First-principles data

Formula; Symmetry; System; Method; Remark; Result
Co2CuAl3; P4/mmm, tetragonal; -; r2SCAN; -; "elastic constant C44 142.9 GPa; Poisson's ratio (Hill average) 0.242; longitudinal speed of sound in a polycrystal 7.177 km/s; transverse speed of sound in a polycrystal 4.188 km/s; elastic Debye temperature 607.6 K"
La3Bi2Te; P-3m1, trigonal; (11-20) face, film 6.9 angstroms in thickness; HSE06; doubtful: it includes the strain energy of another functional's geometry; surface energy 0.9 J/m²
ScMnRh2; Fm-3m; -; HSE06; -; "density of states within about 0.2 eV of the Fermi level 0.328 states/eV per atom; spin polarisation near the Fermi level -11.31 %; largest spin moment on one atom 4.251 μB"
tetragonal CeC2; -; (110) face, film 7.9 angstroms in thickness; r²SCAN+D4; doubtful: the average over energy may be far from the value at the Fermi level itself, and can even change the other way; density of states within about 0.2 eV of the Fermi level 1.713 states/eV per atom